r2SCAN meta-GGA run on Li2BrCl [P4/mmm] finished: formation energy per atom = -1.89 eV/atom
r2SCAN+D4 run on TiXe15N16H16O48F32 [#8] finished: formation energy per atom = -0.64 eV/atom